Computed values

Calculations on CH3CC on Co/Si-terminated CoSi2(110) with rev-vdW-DF2 yield a nearest surface Si distance from adsorbate C of 1.81 angstrom, a nearest surface Co distance from adsorbate C of 1.91 angstrom, a longest C-C bond length in the adsorbate of 1.51 angstrom and an intramolecular C–H bond length of the adsorbed species of 1.10 angstrom.
With rev-vdW-DF2, we obtain for CH3 adsorbed on (112)-oriented, Si-terminated tetragonal MoSi2 after prior adsorption of 5.6 I atoms/nm² (in-plane cell area 1.24 nm²) (remark: the surface itself rearranges; the search may have missed a lower arrangement of the layer) a nearest surface Si distance from adsorbate C of 1.88 angstrom and an intramolecular C–H bond length of the adsorbed species of 1.10 angstrom.
With rev-vdW-DF2, we obtain for CH2CCH2 adsorbed on Ni-terminated δ-Ni2Si(100) (axes b < a < c) precovered with 7.6 Si per nm² (1.05 nm² cell) a nearest surface Si distance from adsorbate C of 1.90 angstrom, a nearest surface Ni distance from adsorbate C of 2.06 angstrom, a longest C-H bond length in the adsorbate of 1.10 angstrom and a longest C-C bond length in the adsorbate of 1.51 angstrom.
Calculations on CH3 on Si-precovered (11.7 nm⁻²), Si-terminated NbSi2(10-12) (in-plane cell area 1.53 nm²) with rev-vdW-DF2 (remark: the layer has a lower arrangement that the search missed) yield a nearest surface Si distance from adsorbate C of 1.90 angstrom and an intramolecular C–H bond length of the adsorbed species of 1.10 angstrom.
Calculations on CO adsorbed on Si-terminated IrSi(011) (axes b < a < c) precovered with 15.3 Si per nm² (in-plane cell area 1.57 nm²) with rev-vdW-DF2 (remark: the surface itself rearranges; the layer is metastable) yield a nearest surface Si distance from adsorbate C of 1.91 angstrom, a nearest surface Si distance from adsorbate O of 1.68 angstrom and an intramolecular C–O bond length of the adsorbed species of 1.43 angstrom.